Computed values

[r2SCAN+rVV10] trigonal Cr₂GeTe₆ (space group P3̄1m): shear modulus of elasticity = 19.0 GPa, elastic modulus (E) = 50.5 GPa, Poisson's coefficient ν = 0.33, ρ = 6.60 g/cm³, bulk modulus = 48.5 GPa, Ranganathan–Ostoja-Starzewski anisotropy index = 0.84
[r2SCAN+rVV10] rhombohedral La₂IrTe (space group R3̄m): heat of formation = -1.29 eV per atom
[r2SCAN+rVV10] orthorhombic LiBaTmTe₃ (space group Cmcm): volume per atom = 31.3 A^3/atom
[r2SCAN] rhombohedral Na₃Sc₃HfO₈ (space group R3̄m): electron effective mass = 1.20 m_e